When LiTl$_{3}$Cl$_{6}$ (R-3, #148) is calculated with r2SCAN+rVV10, the formation enthalpy is -1.31 eV per atom.

We ran DFT-r2SCAN on Ba$_{2}$Pt$_{2}$BeI$_{2}$ (I4/mmm, #139) and found that its average volume per atom is 30.8 Å³/atom.

We ran PBEsol barriers and modes in the five-frequency model on Pt in Cu at 400 °C and −1.5 GPa (remark: positive pressure is hydrostatic tension) and found that its log10 of the solute diffusion coefficient in cm²/s is -20.11.

We ran DFT-r2SCAN on the (21-31) Pd$_{3}$Te$_{2}$ surface (R32, #155) and found that its E$_{surf}$ is 0.73 J/m2.

We ran DFT-r2SCAN on the (110) BaAuGa surface (P2$_{1}$3, #198) and found that its E$_{surf}$ is 0.73 J/m2.

We ran HSE06+D3 on Zn$_{2}$ZrON$_{2}$ (P3m1, #156) and found that its energy above the convex hull of competing phases is 75 meV atom⁻¹.

When CuHg3Te4 (I-42m) is calculated with DFT-PBE, the average volume per atom is 33.4 Å³/atom.

When a 10 µm thick 2H-AlGaN$_{2}$ layer with a doping concentration of 2 × 10¹⁵ cm⁻³ is calculated with Band-to-band tunnelling model with HSE06 gap and PBE momentum matrix elements, the log10 of the tunneling current at the breakdown voltage is -19.9 A/cm².